Simulation summary

a free-standing (001) film of 6 cation layers cut from antipolar orthorhombic (Pbca) HfO2, indexed on a 10.0 × 5.2 × 5.0 Å cell, with 2 HF taken up on each face per 52 Å² cell / PBEsol on r2SCAN+rVV10 geometries (remark: not checked against measurements) / surface formation energy (mean of both faces, relative to the crystal and free HF at 0 K): 0.32 J/m2 / ΔE vs. bulk m-phase (P21/c) and free HF at 0 K: 129.2 meV per cation / parent-crystal ΔE vs. bulk monoclinic (P21/c): 42.3 meV per cation / total-energy change on adsorption per HF added to the pristine slab (negative if stabilizing): -2.352 eV
amorphous In-Ga-Zn oxide (In:Ga:Zn = 3:1:2), In atom (neighbours O at 2.10, 2.16, 2.16 and 2.24 Å; nearest metal Zn at 3.01 Å; 2.1 Å from the defect) with the most spin in its sphere at an O vacancy (charge +1; the missing O was bonded to 3 In and 1 Zn; nearest metals Zn at 1.7 Å, In at 2.1 Å, In at 2.4 Å, In at 2.7 Å and In at 3.4 Å) / LAK on r2SCAN geometries (remark: a learned potential made the glass; it may ionize in a larger cell; this form is never the stable one in HSE06) / s-channel spin population in the atom's projector augmented-wave sphere: 0.113 electrons / p component of the local spin magnetization in the PAW sphere: 0.073 electrons / atomic d spin population ρ_d within the PAW radius: 0.002 electrons
2H-AlN, substitutional As on the N site (AsN), in its lowest form at each charge / HSE06 (remark: not checked against measurements) / thermodynamic transition level ε(+1/0) relative to the valence band maximum at a hydrostatic volumetric strain of -1.5%: 1.291 eV / thermodynamic transition level ε(+1/0) relative to the valence band maximum at a hydrostatic volumetric strain of +1.5%: 1.241 eV / thermodynamic transition level ε(+1/0) relative to the valence band maximum under -2% biaxial strain in the (001) plane: 1.268 eV / thermodynamic transition level ε(+1/0) relative to the valence band maximum under +2% biaxial strain in the (001) plane: 1.223 eV / (+1/0) charge transition level above the VBM at -1% strain under uniaxial stress along [100], most favorable defect orientation: 1.273 eV / (+1/0) charge transition level above the VBM at +1% strain under uniaxial stress along [100], most favorable defect orientation: 1.258 eV
Mo (Im-3m), Ti-O pair (Ti on Mo's site and interstitial O), 108-site supercell, 3.53 Å apart, sharing 2 host neighbours, O beside 6 Mo / r2SCAN / minimum O-Mo distance: 1.94 angstrom
homogeneous gas reaction in which PtCl2(CO)2 oxidatively adds SiH2Cl2 to afford PtH(SiHCl2)Cl2(CO)2 / transition-state theory with Eckart tunneling on PW6B95-D3(BJ)//ωB97X-D3(BJ) (remark: the same calculation in ωB97M-V missed its lab check on rates; may be far slower at low pressure) / log10 of the high-pressure-limit rate constant (cm³ molecule⁻¹ s⁻¹) at 100 °C: -28.5 / log10 of the high-pressure-limit rate constant (cm³ molecule⁻¹ s⁻¹) at 200 °C: -25.6 / log10 of the high-pressure-limit rate constant (cm³ molecule⁻¹ s⁻¹) at 300 °C: -23.7 / log10 of the high-pressure-limit rate constant (cm³ molecule⁻¹ s⁻¹) at 400 °C: -22.3
glassy InGaZnO4, O atom (neighbours In at 2.05 Å (which has 6 O), In at 2.12 Å (5 O), In at 2.13 Å (6 O)), defect-free, quenched sample 6, 1 eV broadening, energy scale calibrated to ZnO's measured peak / r2SCAN with a full core hole (remark: not checked against measurements; a learned potential made the glass) / σ_peak (O K-edge absorption, 1st of 4 peaks): 1.12 Mb / cross section at the 2nd of 4 maxima in the O K-edge NEXAFS: 0.59 Mb / O K-edge absorption cross section at the 3rd of 4 peaks: 0.77 Mb / O K-edge absorption cross section at the 4th of 4 peaks: 0.42 Mb
a-SiO2 (4.1 OH/nm²), reaction O-H* + Ru(tmm)(CO)3 → O-Ru(CO)3(tmm·H)* (Ru(tmm)(CO)3 = tricarbonyl(trimethylenemethane)ruthenium) at a full inhibitor layer of CF3COOH (bound by CF3COOH + OH* → C2O2F3* + H2O; 3.4 per nm²), less one molecule per cell,, 1.45 nm² cell, gas at 10 Pa / transition-state theory on r2SCAN+rVV10 (remark: not checked against measurements; from a constrained structure, not a true saddle; one patch of a glass that a learned potential made; the product can fall back, so it assumes a further step that takes 1 s; the slab has a lower form; with estimated vibrations) / log10(r_net / s⁻¹) per site at 150 °C, competing reactions neglected: -12.3 / log10(r_net / s⁻¹) per site at 250 °C, competing reactions neglected: -12.7 / log10(r_net / s⁻¹) per site at 350 °C, competing reactions neglected: -13.0
W(110)/a-Al2O3/W(110) MIM structure with 6.2 added oxygen atoms per nm², added Al atom (bonded to 1 O at 1.95 Å and 8 W at 2.65 to 3.18 Å; in the electrode's outer plane) at Al on W's site (in the electrode's outer plane) in a stack / r2SCAN ΔSCF (remark: atoms' shifts narrowly missed their lab check; one small model of the interface; the stack has a lower, rebuilt form; includes a wider rearrangement of the stack; the shift's zero is unsure by a few tenths of an eV; the frozen core made Al's shifts 12% off in test molecules) / Al 2p binding energy shift with respect to the average in defect-free amorphous Al2O3 at 3–5.5 Å from the metal: -2.63 eV
gas-phase reaction Mo(NtBu)2Me2 → Mo(NtBu)2Me + Me / a collision-limit estimate on ωB97M(2)//PBE0-D3(BJ) (remark: not checked against measurements) / log10 of an upper bound on the high-pressure rate constant in s⁻¹ at 200 °C: -13.9 / log10 of an upper bound on the high-pressure rate constant in s⁻¹ at 300 °C: -8.3 / log10 of an upper bound on the high-pressure rate constant in s⁻¹ at 400 °C: -4.3
Sb-doped SiGe (F-43m, 3.7×10²⁰ cm⁻³, 1.56% of Ge sites substituted), ordered alloy, periodic array of neutral dopants, at the undoped r2SCAN lattice, no spin-orbit coupling / HSE06 on r2SCAN geometries (remark: not checked against measurements) / conduction valley offset ΔE_L from the band edge (undoped host): 0.427 eV / change with doping in the height of the L valley above the conduction band edge: 0.011 eV
TiBr adsorbed on Si-terminated C54-TiSi2(111) / rev-vdW-DF2 (remark: this method missed its lab check) / reaction energy of formation from solid titanium, gaseous HBr and gaseous H2: -2.45 eV
amidinate-to-amidine conversion on Cu(111) (iPr-amd* + CH3CH2OH* → HiPr-amd* + CH3CH2O*), HiPr-amd: N,N'-diisopropylacetamidine, iPr-amd: N,N'-diisopropylacetamidinate / r2SCAN+rVV10//rev-vdW-DF2 (remark: not checked against measurements) / ΔE of reaction with adsorbates at infinite separation: -0.31 eV
clean (110) facet of rutile-structured TiO2, etch step *Ti + *OH + HBr(g) → *Ti-Br + H2O(g) (HBr turning OH into H2O; once the site has reacted with 1 HBr), 1.15 nm² cell / HSE06-D3(BJ)//r2SCAN+rVV10 (remark: not checked against measurements; sensitive to the slab's thickness) / ΔE_rxn (separated reactants → separated products): 0.60 eV / E_rxn at the best site found, isolated reactants to isolated products: 0.15 eV / reaction energy with products still adsorbed, relative to the separated reactants: -1.30 eV
Zn-substituted Pbca Hf0.5Zr0.5O2 (antipolar orthorhombic), Zn/(all cations) = 6.25%, compensating O vacancy site fraction = 3.12%, stress-free, one quasi-random Hf15Zr15Zn2O62 cell / r2SCAN+rVV10 / effective coordination number of oxygen: 3.4 / average bond length of O: 2.131 angstrom
tetragonal (P42/nmc) Hf0.5Zr0.5O2:Cr with Cr at a cation-site fraction of 18.8% and compensating V_O at an O-site fraction of 4.69%, stress-free, one quasi-random Hf13Zr13Cr6O61 cell / r2SCAN+rVV10 (remark: this method missed its lab check; the tetragonal cell is distorted, and is tetragonal only on average) / mean strain-clamped static permittivity, electronic plus ionic: 26.3 / ε_min^S (static, smallest principal value): 20.7 / intermediate principal value of the clamped static dielectric tensor: 26.0 / largest principal static ε_r at constant strain: 32.3
B4C (Cm), interstitial N (N_{i}) / r2SCAN with HSE06 band edges (remark: a lower state may be missing; the host's gap may be too narrow) / acceptor level (0/-1) above E_v: 1.32 eV / acceptor level (0/-1) below E_c: 2.47 eV
c-In2O3, F–H complex (F_{i}–H_{i}), charge +1, spin 1/2, about C1 symmetry, nucleus: In with 6 O at 2.08 to 2.27 Å, 2.27 Å from the atom with the most spin / HSE06 (remark: the defect's images may have set the spin's place; the isotropic part lacks core polarization) / indium-115 isotropic HFC constant: -181 MHz / anisotropic ¹¹⁵In hyperfine interaction constant b (A∥ = a + 2b): -5.67 MHz
the reaction CH3CN* + O* → CH2CN* + OH* on W(110) / harmonic transition-state theory on r2SCAN+rVV10//rev-vdW-DF2 (remark: the same calculation in rev-vdW-DF2 missed its lab check on barriers) / log10(k_f/s⁻¹) at 200 °C, per site at unit coverages: -7.2 / log10(k_f/s⁻¹) at 300 °C, per site at unit coverages: -3.7 / log10(k_f/s⁻¹) at 400 °C, per site at unit coverages: -1.3 / base-10 logarithm of the per-site reverse rate constant in s⁻¹ at 300 °C and unit coverages: 10.4
W in place of one N atom 0.8 Å below the N-terminated ε-TaN(10-11) surface, W relaxes off the site / BEEF-vdW on rescaled rev-vdW-DF2 geometries (remark: the same calculation in rev-vdW-DF2 missed its lab check on pure metals) / substitution energy (W taken from solid W, N returned to gaseous NH3 minus 3/2 H2): 3.38 eV
NiAl (110) surface, bare before adsorption, with 4.3 × 10¹⁴ Cl atoms/cm² adsorbed, 0.92 nm² cell / r2SCAN+rVV10 / number of broken back bonds per cell: 0.0
amorphous multicomponent oxide with In, Ga and Zn cations in a mole ratio of 2:3:1, O atom (bonded to 1 In, 2 Ga and 1 Zn; 3.09 Å from the defect) at interstitial H (charge +1; as a hydroxyl; nearest metals Ga at 2.6 Å, Zn at 2.6 Å, Ga at 2.6 Å, Ga at 2.9 Å and Ga at 3.3 Å) / r2SCAN (remark: such values missed their lab check; a learned potential made the glass) / ¹⁷O quadrupole coupling constant (C_Q): -2.63 MHz / η_Q: 0.84
ZrN (Fm-3m), free-standing 1.72 nm thick (111) film, 13 atomic layers, both faces Zr-terminated / PBEsol on rescaled r2SCAN geometries (remark: not checked against measurements) / excess energy with respect to bulk at 0 K with metallic zirconium as the reference for surplus atoms: 0.165 eV atom⁻¹ / E_excess/A_nominal at 0 K (surplus atoms vs. metallic Zr): 1.92 J/m2
reaction SiCl4* → SiCl3* + Cl* on Si-terminated PtSi(011) (axes b < a < c) precovered with 15.8 Si per nm², 1.58 nm² cell / harmonic transition-state theory on RPBE//rev-vdW-DF2 (remark: the search may have missed a lower arrangement of the layer; may be too fast, as any rise to the separated fragments isn't counted) / log10 of the reaction probability per gas-surface collision at 300 °C: -14.3
Ta2O5 with an amorphous structure, one N2 molecule, at one cell's bottleneck, in a ring of 6 Ta and 6 O atoms, centred 1.48 Å from the nearest atom of the undisturbed glass, closest contact N to O 2.38 Å / r2SCAN+rVV10 (remark: not checked against measurements; a learned potential made the glass; bonds of the glass change; a lower path may be missing) / E_TS − E_gas for permeation (TS: highest point of the easiest path through the glass, gas: free-gas reference state): 2.58 eV / diffusion energy barrier ΔE_diff (top of the easiest pathway through the glass, with the lowest-energy site as zero): 2.47 eV / ZPE correction to the activation energy of permeation: 0.07 eV
HfZrO4 (P-1), substitutional Cu on the Hf site (CuHf), an ordered alloy, with the pure elements as reservoirs / rev-vdW-DF2 with HSE06 band edges (remark: not checked against measurements) / formation energy ΔE_f with the Fermi level at the center of the bandgap: 9.43 eV / favoured charge state with the Fermi energy at the middle of the band gap: -2 e
gaseous AgCl(C2H4)⁺, doublet, cation of: chloro(ethylene)silver / ωB97X-D3(BJ) / internuclear separation R(Ag–Cl): 2.403 angstrom / Ag–C distance (center to ligand): 2.341 angstrom / C2H4-Ag-Cl angle: 180 degrees
4H-SiC (P6_3mc), interstitial H (H_{i}), in the growth that favours it most, with chemical potentials relative to the elements of -0.71 eV for H / r2SCAN with HSE06 band edges (remark: a lower state may be missing; not checked against measurements) / E_form at the VBM (q = +1): 1.34 eV / E_form at the VBM (q = 0): 3.74 eV / E_form at the VBM (q = -1): 4.97 eV / formation energy ΔE_f with the Fermi level at the center of the bandgap: 2.91 eV
body-centered cubic Ta, (110) top surface, current along [1-11], single crystal with fully diffuse surfaces / r2SCAN + a Boltzmann size-effect model (remark: not checked against measurements) / ρ(295 K) of a square wire, w = h = 5 nm: 21.5 micro-ohm cm / ρ(295 K) of a square wire, w = h = 10 nm: 17.6 micro-ohm cm / ρ(295 K) of a square wire, w = h = 20 nm: 15.7 micro-ohm cm
ordinary Si-Si bond close to the interface of SiO2 with Si0.75Ge0.25(001) coherently strained to Si, 1.6 Å into the Si0.75Ge0.25 from interface 1, total charge 0, reaction: Si-Si + HF → Si-F + H-Si / RPBE (remark: one path at one site in one model; not checked against measurements) / activation barrier in the forward direction: 1.93 eV
surface reaction CHCHO_ads → C2H2_ads + O_ads on single-crystal Ru(10-11) / harmonic transition-state theory on rev-vdW-DF2 (remark: this method missed its lab check on barriers) / 200 °C forward rate constant, log10(k/s⁻¹): 7.9 / 300 °C forward rate constant, log10(k/s⁻¹): 8.8 / 400 °C forward rate constant, log10(k/s⁻¹): 9.4 / base-10 logarithm of the per-site reverse rate constant in s⁻¹ at 300 °C and unit coverages: -1.0
gas-phase dissociative ionization e⁻ + SiH(NMe2)2 → Si(NMe2)2⁺ + H + 2 e⁻ / ωB97M-V//ωB97X-D3(BJ) (remark: not checked against measurements) / reaction threshold energy from thermochemistry at 0 K: 9.29 eV
the aqueous cleavage of the Si-H bond of Si(OSiH3)3-H (a cluster model of silicon's native oxide) by H2F3⁻, 3 further explicit waters, etchant at 1 mol/L, associative path / ωB97M-V/SMD//B3LYP-D4 (remark: this method missed its lab check) / product complex (PC) electronic energy relative to infinitely separated reactants: -138.0 kJ/mol